At the PBEsol on r2SCAN geometries level, interstitial Cr in TaSi2 in P6222 (remark: not checked against measurements) shows a Cr defect formation energy (reference: elemental bulk Cr) of 2.98 eV.